First-principles data

wurtzite gallium nitride (space group P6$_3$mc), Mn-on-Ga substitution, charge +1, spin 3/2, about Cs symmetry, nucleus: Ga with 4 N at 1.93 to 1.95 Å, 3.23 Å from the atom with the most spin, mean of 2 alike / HSE06 / ⁶⁹Ga quadrupole coupling constant: 7.25 MHz / quadrupole asymmetry parameter: 0.68 / site spin magnetisation (Voronoi-cell integration): 0.013 electrons / atomic s spin population ρ$_s$ (PAW sphere): 0.004 electrons / PAW-sphere p spin population of the atom: 0.007 electrons / atomic d spin population ρ$_d$ (PAW sphere): 0.003 electrons